Simulation summary

According to LAK on r²SCAN geometries, an In atom (bonded to 5 O at 2.06 to 2.20 Å) in amorphous InGaZnO4 (defect-free, quenched sample 5) (remark: such values missed their lab check, which had only other elements; a learned potential made the glass; the sign means little, as η is near 1) has a C_Q(¹¹⁵In) of -75 MHz.